compound  case  functional  remark  oxygen-17 quadrupolar coupling C_Q [MHz]
a-InGaZnO4 model prepared by cooling at 3 K/ps  O atom (bonded to 1 In, 1 Ga and 1 Zn; 3.12 Å from the defect) at an O vacancy (charge 0; the missing O was bonded to 3 In; nearest metals In at 1.9 Å, In at 2.0 Å, In at 2.1 Å, Zn at 2.9 Å and Ga at 3.4 Å)  LAK on r²SCAN geometries  such values missed their lab check; a learned potential made the glass  4.39
amorphous phase of In-Ga-Zn-O with 4:2:3 cation stoichiometry  O atom (bonded to 2 In, 1 Ga and 1 Zn; 3.22 Å from the defect) at interstitial H (charge +1; as a hydroxyl; nearest metals Zn at 2.3 Å, Zn at 2.4 Å, In at 2.7 Å, In at 2.8 Å and Ga at 2.9 Å)  HSE06 on r²SCAN geometries  such values missed their lab check; a learned potential made the glass; the structure isn't a minimum in HSE06; includes a lasting rearrangement of the glass  2.07
amorphous indium-gallium oxide (3:1 In:Ga)  O atom (bonded to 3 In and 1 Ga at 2.01 to 2.28 Å), defect-free, melt-quenched sample 4  r²SCAN with semicore states  such values missed their lab check; a learned potential made the glass  3.33
amorphous phase of In-Ga-Zn-O with 4:1:1 cation stoichiometry  O atom (bonded to 2 In, 1 Ga and 1 Zn at 1.89 to 2.28 Å), defect-free, melt-quenched sample 4  HSE06 on r²SCAN geometries  such values missed their lab check; a learned potential made the glass  3.59